First-principles data

compound, case, functional, remark, result
amorphous ternary oxide containing gallium and zinc in a mole ratio of 5 to 1, "O atom (neighbours Ga at 1.86 Å (which has 4 O), Ga at 1.90 Å (5 O), Ga at 1.99 Å (5 O)), no defects, quench #5, broadening = 1 eV, energy calibrated to expt. ZnO peak", r²SCAN with a full core hole, such values missed their lab check; a learned potential made the glass, oxygen K-edge photoabsorption onset (defined by σ reaching 0.25 Mb) 533.02 eV; spectral centroid E_c of the oxygen K-edge absorption in the range 528 to 548 eV 538.72 eV; O K-edge NEXAFS peak position (1st of 5) 534.5 eV; hν at the 2nd of 5 O K-edge absorption maxima 536.5 eV; O K-edge absorption peak energy (3rd of 5 peaks) 540.2 eV; energy of the 4th of 5 peaks in the oxygen K-edge X-ray absorption spectrum 542.8 eV
InGaZnO₄ (amorphous), "O atom (neighbours Ga at 1.87 Å (which has 4 O), In at 2.09 Å (6 O), In at 2.22 Å (6 O)), no defects, quench #8, broadening = 1 eV, energy calibrated to expt. ZnO peak", LAK with a full core hole on r²SCAN geometries, such values missed their lab check; a learned potential made the glass, oxygen K-edge photoabsorption onset (defined by σ reaching 0.25 Mb) 531.49 eV; spectral centroid E_c of the oxygen K-edge absorption in the range 528 to 548 eV 538.53 eV; O K-edge NEXAFS peak position (1st of 3) 533.2 eV; hν at the 2nd of 3 O K-edge absorption maxima 536.9 eV; O K-edge absorption peak energy (3rd of 3 peaks) 545.3 eV